First-principles data

* Co8Ni [I4/mmm], neutral V_Co center (next to 10 Co and 2 Ni), 27-atom supercell: DFT (r2SCAN) average displacement of first-nearest-neighbor atoms away from the defect site -0.014 Å, largest displacement of a host atom 0.024 Å
* Ir2Ni5Ga [Fmmm], (110) surface, 4.2 Å film: DFT (r2SCAN) (remark: doubtful) work function Φ 5.07 eV
* Hf2WTiO8 [Cmm2], (010) surface, 10.1 Å film: DFT (r2SCAN) (remark: doubtful) γ_surf 0.89 J m⁻²
* Ga2B5N6As [Cm], Cd_Ga center (3-fold site), 1-in-6 replacement: DFT-PBEsol (remark: doubtful) substitution energy 2.32 eV
* ordered InP0.25As0.75 (11-20) [R-3m], 9.9 Å thin film: hybrid DFT (HSE06) work function Φ 4.77 eV
* Ti5MnPt6 (001) [Immm], 5.9 Å thin film: BEEF-vdW (remark: doubtful) electronic DOS in a window of about ±0.2 eV centered on the Fermi energy 1.026 states/eV per atom, spin polarization P close to the Fermi level -7.79 %, largest local spin magnetic moment μ_spin 3.174 μ_B
* CsKCuBrCl6 [I-4m2]: TM formation energy from the elements -1.11 eV atom⁻¹
* CaPbSn2O6 [Amm2], neutral Pb_Sn center, 30-atom supercell: hybrid DFT (HSE06) average displacement of first-nearest-neighbor atoms away from the defect site 0.073 Å, largest displacement of a host atom 0.174 Å
* red lead [Pbam]: DFT (r2SCAN) unit-cell parameter a 6.953 Å, b-axis length 9.948 Å, unit-cell edge length c 3.449 Å
* CrMnFeGa [F-43m], Cu substituting for Mn, 1 in 8: DFT-PBEsol unit-cell parameter a 5.626 Å, average of the 8 shortest interatomic distances from the doping site 2.469 Å, relative change in volume per atom 0.451 %
* BaPd2InAl [P4/nmm]: DFT-PBEsol G_VRH 18.02 GPa, E_Hill 50.08 GPa, elastic stiffness constant C11 104.8 GPa, elastic stiffness constant C12 56.15 GPa, elastic stiffness constant C13 62.77 GPa, elastic stiffness constant C33 106.1 GPa
* CsMg4Bi3 [P4/mmm], In substituting for Mg, 1 in 16: vdW-DF (remark: doubtful: it includes the strain energy of another functional's geometry) substitution energy 0.86 eV
* titanium monotelluride [Pnma], Br_Te center, 1-in-16 replacement: hybrid DFT (HSE06) electronic DOS in a window of about ±0.4 eV centered on the Fermi energy 0.408 states/eV per atom
* MgRh2Al [Fm-3m], neutral Mg vacancy, 32-atom cell, from the pure elements: MS-PBEl (remark: doubtful: it includes the strain energy of another functional's geometry) formation energy 3.03 eV
* 2H-tantalum diselenide [P6_3/mmc], Au_Ta center, 1-in-8 replacement: rMS-RPBEl (remark: doubtful: the cells may differ in a second way, such as a distortion that only some of them made, so their differences needn't come from the stated change) electronic DOS in a window of about ±0.4 eV centered on the Fermi energy 0.428 states/eV per atom
* Cu3NiV4O14 [P1]: HSEsol effective mass of electrons 4.04 m_0
* Ga2Al3PAs4 [Imm2]: mBEEF effective mass of electrons 0.16 m_0
* InGa3P3Sb [Pmm2], neutral Ga interstitial, 32-atom cell, from the pure elements: hybrid DFT (HSE06) (remark: doubtful: it includes the strain energy of another functional's geometry) formation energy 3.19 eV
* Ag3SbSe3 [R-3], As_Sb center, 1-in-4 replacement: r²SCAN+rVV10+SOC (remark: doubtful: it includes the strain energy of another functional's geometry) substitution energy 0.76 eV
* PtAu3 (100) [I4/mmm], 6.2 Å thin film: DFT (LDA) computed E_gap 0.00 eV
* TiNbVIr [F-43m]: DFT-PBEsol (remark: without LO-TO splitting) top zone-centre optical mode 278 cm-1
* La2ScRh4Ge3 [C222], Ga_Ge center (8-fold site), 1-in-9 replacement: hybrid DFT (HSE06) (remark: doubtful: it includes the strain energy of another functional's geometry) substitution energy 0.31 eV
* BaRh2Zn (11-20) [R3m], 6.6 Å thin film: rev-vdW-DF2 work function Φ 3.30 eV
* Hf3Pd5 [P4/mmm]: MACE-MPA-0 (machine-learned potential) G_VRH 50.49 GPa, E_Hill 136.5 GPa, elastic stiffness constant C11 193.4 GPa, elastic stiffness constant C12 152.5 GPa, elastic stiffness constant C13 112.9 GPa, elastic stiffness constant C33 242.6 GPa